Simulation summary

Within r²SCAN+rVV10, Pmc21 AlGaN2(100) [wurtzite (11-20)] on F-43m GaAs(110) is found to have an ideal work of separation (W$_{sep}$) of 1.11 J m-2, a minimum distance across the interface d$_{min}$ of 1.93 Å and an interface dipole Δ of -0.0705 eV.